First-principles data

r2SCAN gives the (011) SrAg2Al5 surface (Immm) (terminated by a half-occupied layer of Sr, with Al beneath) a perpendicular relaxation of the outermost strontium atoms away from the slab's central plane of -0.21 Å.
r2SCAN gives the (100) facet of potassium strontium hexanitrocuprate(II) (Fmmm) (terminated by a half-occupied layer of K2O4, with N beneath) a perpendicular relaxation of the outermost potassium atoms away from the slab's central plane of -0.37 Å and a perpendicular relaxation of the outermost oxygen atoms away from the slab's central plane of -0.01 Å.
r2SCAN gives the (11-20) surface of SrPdTeO6 (P312) (ending in half a plane of O over half a plane of O and O) a perpendicular relaxation of the outermost oxygen atoms away from the slab's central plane of -0.32 Å.
r2SCAN gives the (001) epsilon-AuSn2 surface (Sn-terminated, with Au beneath) a perpendicular relaxation of the outermost tin atoms away from the slab's central plane of -0.28 Å.